Calculated properties

clean monoclinic HfO2(001) surface, surface Hf atom (bonded to 5 O, and to Cl of the adsorbate; 0.9 Å below the adsorbate-free surface's top heavy atom) beside intact adsorbed TaCl5, coverage 0.95 per nm² by HSE06 ΔSCF on r2SCAN+rVV10 geometries (remark: its lab check passed, but had no case like this; the surface is metastable, as it has a lower form; its calibration, in a metal, may not carry over; at best metastable, as a reacted form is lower; less sure for a transition metal in a compound) => Hf 4f7/2 binding energy (referenced to the vacuum level of the adsorbate-free surface, calibrated to one measured line) 22.02 eV